Simulation summary

Compound  Case  Theory  Remark  Result
Mo(OH)F₄* fragmentation step giving MoF₄* + OH* on an Mo(110) slab  -  optB88-vdW//rev-vdW-DF2  this method puts whole depositions too far uphill  reaction energy with each species adsorbed separately -0.52 eV
surface reaction SiCl₂_ads → SiCl_ads + Cl_ads on NiSi(010) terminated by both Ni and Si atoms (axis convention b < a < c)  -  r2SCAN+rVV10//rev-vdW-DF2  not checked against measurements  reaction energy with each species adsorbed separately -0.32 eV
C₂H₅_ad → C₂H₄_ad + H_ad on PtSi (011) (Si-terminated, axes b < a < c)  -  r2SCAN+rVV10//rev-vdW-DF2  not checked against measurements  reaction energy with each species adsorbed separately -0.30 eV
reaction AlHCl(a) → AlCl(a) + H(a) on Al-terminated γ-TiAl(110)  -  optB88-vdW//rev-vdW-DF2  this method puts whole depositions too far uphill  reaction energy with each species adsorbed separately -0.47 eV
amorphous InGaZnO₄ with 6.9 × 10¹⁴ OH groups/cm²  reaction O-H* + BCl3 → O-BCl2* + HCl (first ligand exchange), 1.16 nm² cell  HSE06-D3(BJ)//r2SCAN+rVV10  not checked against measurements; one patch of a glass that a learned potential made; other bonds change too  overall reaction energy ΔE (isolated reactants → isolated products) -1.07 eV
reaction vtms* → Si(CH3)2(CHCH2)* + CH3* on Al-terminated θ-CuAl2(001)  vtms: vinyltrimethylsilane, SiC5H12  rev-vdW-DF2  not checked against measurements  reaction energy with each species adsorbed separately 0.14 eV
amorphous SiO₂ with 4.1×10¹⁴ OH/cm²  reaction O-H* + Zr(NMe2)4 → O-Zr(NMe2)3* + HNMe2 (Zr(NMe2)4 = tetrakis(dimethylamido)zirconium) at a full inhibitor layer of acetic acid (bound by AcOH + OH* → C2H3O2* + H2O; 3.4 per nm²), less one molecule per cell,, 1.45 nm² cell  ωB97M-V//r2SCAN+rVV10  not checked against measurements; one patch of a glass that a learned potential made; the slab has a lower form  reaction energy before product desorption, relative to the separated reactants -2.59 eV; overall reaction energy, separated reactants to separated products -1.54 eV
(0001) surface of ruthenium carrying 1.0 F per nm² on the terrace  etch step *RuF4 + *F → RuF5(g) (the Ru is an adatom, and takes F from the terrace), 1.01 nm² cell  r2SCAN+rVV10  not checked against measurements; other bonds change too; the open-shell product is less sure  net reaction energy after product desorption 5.22 eV; energy change on desorption of the gaseous product 5.24 eV; energy cost of releasing the gaseous product from its lowest adsorbed form found 4.84 eV
reaction Co(CH3C(CH2)CH3)(tmeda)Cl* → Co(tmeda)Cl* + CH3C(CH2)CH3* on Al/Co-terminated CoAl(110)  tmeda: tetramethylethylenediamine  r2SCAN+rVV10//rev-vdW-DF2  this method puts whole depositions too far uphill; a bond is so stretched that an adsorbate may be little more than its pieces; the energy of spin polarization is rev-vdW-DF2's; the slab's lower magnetic state isn't used  reaction energy with each species adsorbed separately -1.26 eV
elementary step WO₂I* + * → WO₂* + I* on tetragonal WSi₂(112) with Si termination  -  optB88-vdW//rev-vdW-DF2  this method puts whole depositions too far uphill; the surface itself rearranges  reaction energy with each species adsorbed separately 0.05 eV
*CH₃CH(CH₃)N → *CH₃C(CH₃)N + *H over Ni(111)  -  r2SCAN+rVV10//rev-vdW-DF2  not checked against measurements  reaction energy with each species adsorbed separately -0.18 eV
reaction H2* → 2 H* on Si-terminated tetragonal MoSi2(112) precovered with 16.9 F per nm²  1.24 nm² cell  r2SCAN+rVV10//rev-vdW-DF2  not checked against measurements; the surface itself rearranges; may include a further rebuilding of the surface  reaction energy with each species adsorbed separately -0.14 eV
bare Co(0001)  reaction Ru(EtCp)2 → Ru(EtCp)* + EtCp* (Ru(EtCp)2 = bis(ethylcyclopentadienyl)ruthenium) at a full inhibitor layer of aniline (bound by aniline → C6H6N* + ½ H2; 2.0 per nm²), less one molecule per cell,, 1.47 nm² cell  r2SCAN+rVV10  not checked against measurements  reaction energy before product desorption, relative to the separated reactants -1.67 eV
a-Si₃N₄ with 4.3 NH₂/nm² and 4.3 NH/nm²  reaction Ru(PhEt)(Et-chd) → Ru(PhEt)* + Et-chd (Ru(PhEt)(Et-chd) = (1-ethyl-1,4-cyclohexadiene)(ethylbenzene)ruthenium) at a full inhibitor layer of acetic acid (bound by AcOH + NH2* → C2H3O2* + NH3; 4.3 per nm²), less one molecule per cell,, 1.16 nm² cell  rev-vdW-DF2//r2SCAN+rVV10  not checked against measurements; its edge-sharing tetrahedra may be unusually reactive; one patch of a glass that a learned potential made; the separated products may be too high; the slab has a lower form  overall reaction energy, separated reactants to separated products 2.05 eV
amorphous HfO2 with 6.7 OH per nm²  reaction O-H* + Ru(EtCp)2 → O-Ru(EtCp)* + EtCpH (Ru(EtCp)2 = bis(ethylcyclopentadienyl)ruthenium) at a full inhibitor layer of butanethiol (bound by BuSH + OH* → C4H9S* + H2O; 3.3 per nm²), less one molecule per cell,, 1.19 nm² cell  ωB97M-V//r2SCAN+rVV10  not checked against measurements; one patch of a glass that a learned potential made  reaction energy before product desorption, relative to the separated reactants 0.41 eV; overall reaction energy, separated reactants to separated products 2.01 eV
loss of one H atom from adsorbed CH₃NH₂ to the Hf/N-terminated HfN(100) surface, leaving CH₃NH* and H*  -  rev-vdW-DF2  not checked against measurements; the program warned about an electronic state  reaction energy with each species adsorbed separately -0.34 eV